Within r2SCAN+rVV10, HfO2 in the tetragonal P42/nmc phase (clamped to the polar phase's (001) plane at -2% biaxial strain, in its own lowest orientation) is found to have an effective coordination of Hf atoms of 6.6, a mean bond length around Hf of 2.132 Å, an effective coordination of O atoms of 3.3 and a mean bond length around O of 2.132 Å.